{"compound": "rubidium palladium oxide Rb₃PdO₂", "space_group": "Pnnm, no. 58", "method": "r2SCAN+rVV10", "mean Bader charge (Rb) [e]": 0.78, "mean Bader charge (Pd) [e]": 0.05, "mean Bader charge (O) [e]": -1.20}
{"compound": "C₁₃H₁₁NSSe", "space_group": "P1̄, no. 2", "method": "r2SCAN+rVV10", "mean Bader charge (H) [e]": 0.07}
{"compound": "Ce₂NHCl₂", "space_group": "Ibam, no. 72", "method": "DFT-r2SCAN", "mean Bader charge (Ce) [e]": 1.92, "mean Bader charge (N) [e]": -1.60, "mean Bader charge (H) [e]": -0.65, "mean Bader charge (Cl) [e]": -0.79}
{"compound": "cesium protactinium neptunium selenide Cs₂PaNpSe₄", "space_group": "P2/m, no. 10", "method": "r2SCAN+rVV10", "mean Bader charge (Cs) [e]": 0.75, "mean Bader charge (Pa) [e]": 1.95, "mean Bader charge (Np) [e]": 1.72, "mean Bader charge (Se) [e]": -1.29}
{"compound": "Na3Pa2NpN6", "space_group": "C2/m", "method": "DFT-r2SCAN", "mean Bader charge (Na) [e]": 0.84, "mean Bader charge (Pa) [e]": 2.50, "mean Bader charge (Np) [e]": 2.22, "mean Bader charge (N) [e]": -1.62}
{"compound": "Co(CO3)(O2)", "space_group": "P1", "method": "r2SCAN+U+rVV10", "mean Bader charge (Co) [e]": 1.46, "mean Bader charge (C) [e]": 2.35, "mean Bader charge (O) [e]": -0.76}
{"compound": "C₉H₇ClN₂O₂", "space_group": "P1̄, no. 2", "method": "r2SCAN+rVV10", "mean Bader charge (H) [e]": 0.16}
{"compound": "Cs₂US₂Cl₂", "space_group": "I4/mmm, no. 139", "method": "r2SCAN+rVV10", "mean Bader charge (Cs) [e]": 0.85, "mean Bader charge (U) [e]": 2.17, "mean Bader charge (S) [e]": -1.15, "mean Bader charge (Cl) [e]": -0.78}
{"compound": "uranium titanium antimonide U₃TiSb₅", "space_group": "P6₃/mcm, no. 193", "method": "r2SCAN+rVV10", "mean Bader charge (U) [e]": 1.37, "mean Bader charge (Ti) [e]": 1.19, "mean Bader charge (Sb) [e]": -1.06}
{"compound": "cesium thallium ruthenium chloride Cs₂TlRuCl₆", "space_group": "Fm3̄m, no. 225", "method": "r2SCAN+rVV10", "mean Bader charge (Cs) [e]": 0.88, "mean Bader charge (Tl) [e]": 0.78, "mean Bader charge (Ru) [e]": 1.21, "mean Bader charge (Cl) [e]": -0.63}
{"compound": "sodium thallium ruthenium chloride NaTl₂RuCl₆", "space_group": "Fm3̄m, no. 225", "method": "r2SCAN+rVV10", "mean Bader charge (Na) [e]": 0.88, "mean Bader charge (Tl) [e]": 0.80, "mean Bader charge (Ru) [e]": 1.24, "mean Bader charge (Cl) [e]": -0.62}
{"compound": "C13H11NS2", "space_group": "P-1", "method": "r2SCAN+rVV10", "mean Bader charge (C) [e]": 0.03, "mean Bader charge (H) [e]": 0.06}
{"compound": "CeInOSe₂", "space_group": "P4/nmm, no. 129", "method": "DFT-r2SCAN", "mean Bader charge (Ce) [e]": 2.11, "mean Bader charge (In) [e]": 1.15, "mean Bader charge (O) [e]": -1.29, "mean Bader charge (Se) [e]": -0.99}
{"compound": "ScTi₅ intermetallic", "space_group": "P6̄2m, no. 189", "method": "DFT-r2SCAN", "mean Bader charge (Ti) [e]": -0.17}
{"compound": "(O₂)RhF₅", "space_group": "C2/m, no. 12", "method": "r2SCAN+rVV10", "mean Bader charge (Rh) [e]": 2.20, "mean Bader charge (O) [e]": 0.16, "mean Bader charge (F) [e]": -0.50}
{"compound": "Sc3MgRh2", "space_group": "P4/mmm", "method": "DFT-r2SCAN", "mean Bader charge (Mg) [e]": -0.16}
{"compound": "titanium niobium oxide TiNbO₄", "space_group": "I4̄m2, no. 119", "method": "r2SCAN+U", "mean Bader charge (Ti) [e]": 2.19, "mean Bader charge (Nb) [e]": 2.79, "mean Bader charge (O) [e]": -1.25}
{"compound": "Cr2NiPd8", "space_group": "C2/m", "method": "DFT-r2SCAN", "mean Bader charge (Cr) [e]": 0.96, "mean Bader charge (Ni) [e]": 0.39, "mean Bader charge (Pd) [e]": -0.29}
{"compound": "C15H7NO3S", "space_group": "P-1", "method": "r2SCAN+rVV10", "mean Bader charge (H) [e]": 0.11}
{"compound": "Sc₃Ir intermetallic", "space_group": "Cmcm, no. 63", "method": "DFT-r2SCAN", "mean Bader charge (Sc) [e]": 1.07}
{"compound": "potassium cerium hafnium sulfide K₄Ce₃HfS₈", "space_group": "R3̄m, no. 166", "method": "r2SCAN+rVV10", "mean Bader charge (K) [e]": 0.80, "mean Bader charge (Ce) [e]": 1.81, "mean Bader charge (Hf) [e]": 2.18, "mean Bader charge (S) [e]": -1.35}
{"compound": "cesium uranium neptunium selenide Cs₃U₂NpSe₉", "space_group": "P3̄m1, no. 164", "method": "r2SCAN+rVV10", "mean Bader charge (Cs) [e]": 0.81, "mean Bader charge (U) [e]": 1.99, "mean Bader charge (Np) [e]": 1.89, "mean Bader charge (Se) [e]": -0.92}
{"compound": "barium lanthanum plutonium telluride Ba₃La₂PuTe₆", "space_group": "C2/m, no. 12", "method": "r2SCAN+rVV10", "mean Bader charge (Ba) [e]": 1.30, "mean Bader charge (La) [e]": 1.61, "mean Bader charge (Pu) [e]": 1.39, "mean Bader charge (Te) [e]": -1.42}
{"compound": "BiU2O2", "space_group": "I4/mmm", "method": "DFT-r2SCAN", "mean Bader charge (Bi) [e]": -1.30, "mean Bader charge (U) [e]": 2.00, "mean Bader charge (O) [e]": -1.35}
{"compound": "VCrFeGa intermetallic", "space_group": "F4̄3m, no. 216", "method": "DFT-r2SCAN", "mean Bader charge (V) [e]": 0.65, "mean Bader charge (Cr) [e]": 0.18, "mean Bader charge (Fe) [e]": -0.36, "mean Bader charge (Ga) [e]": -0.48}
{"compound": "K₃NpSb₃Se₈", "space_group": "R3̄m, no. 166", "method": "r2SCAN+rVV10", "mean Bader charge (K) [e]": 0.80, "mean Bader charge (Np) [e]": 1.87, "mean Bader charge (Sb) [e]": 1.09, "mean Bader charge (Se) [e]": -0.94}
{"compound": "CoIrPt14", "space_group": "Amm2", "method": "DFT-r2SCAN", "mean Bader charge (Co) [e]": 0.78, "mean Bader charge (Ir) [e]": 0.06, "mean Bader charge (Pt) [e]": -0.06}
{"compound": "NiPd₆Cu₅ intermetallic", "space_group": "Cmmm, no. 65", "method": "DFT-r2SCAN", "mean Bader charge (Ni) [e]": 0.42, "mean Bader charge (Pd) [e]": -0.28, "mean Bader charge (Cu) [e]": 0.25}
{"compound": "francium cobalt chloride Fr₂CoCl₆", "space_group": "Fm3̄m, no. 225", "method": "r2SCAN+U+rVV10", "mean Bader charge (Fr) [e]": 0.89, "mean Bader charge (Co) [e]": 1.31, "mean Bader charge (Cl) [e]": -0.51}
{"compound": "Y5Mn2Te2", "space_group": "Cmcm", "method": "r2SCAN+rVV10", "mean Bader charge (Y) [e]": 1.31, "mean Bader charge (Mn) [e]": -1.62, "mean Bader charge (Te) [e]": -1.65}
{"compound": "Sr₂Ca₃Ga₂ intermetallic", "space_group": "C2/m, no. 12", "method": "DFT-r2SCAN", "mean Bader charge (Sr) [e]": 1.11, "mean Bader charge (Ca) [e]": 0.97, "mean Bader charge (Ga) [e]": -2.57}
{"compound": "YbNi₃ intermetallic", "space_group": "R3̄m, no. 166", "method": "DFT-r2SCAN", "mean Bader charge (Yb) [e]": 1.35, "mean Bader charge (Ni) [e]": -0.45}